When the reaction MoO2Cl2 → MoO2Cl* + Cl* at a full inhibitor layer of HCOOH (bound by HCOOH → CHO2* + ½ H2; 7.2 per nm²), less one molecule per cell, on clean (110) surface of molybdenum (1.54 nm² cell) is calculated with r2SCAN+rVV10, the partial charge of the reacting Cl atom at the transition state from Bader analysis is -0.63 e.
We ran rev-vdW-DF2//r2SCAN+rVV10 on the reaction N-H* + Ru(dmpd)2 → N-Ru(dmpd)* + Hdmpd (Ru(dmpd)2 = bis(2,4-dimethylpentadienyl)ruthenium) on (3 NH<sub>2</sub> + 1 NH<sub>3</sub>) per 4 top Al atoms on AlN(0001) (1.00 nm² cell) (remark: not checked against measurements; the polar slab has an unscreened field) and found that its E(adsorbed products) − E(separated reactants) is 1.51 eV, its ΔE<sub>rxn</sub> (separated reactants → separated products) is 2.91 eV, its annealed-surface reaction energy, separated reactants to separated products is 0.15 eV and its byproduct desorption energy, E<sub>des</sub> is 1.40 eV.